Calculated properties

the tool for HSE06 with many-body dispersion run on HfSeI [Pmmn], scheme: MBD-FI, parts: layers finished: E_exf (HSE06, no dispersion) = -2.5 meV/Å^2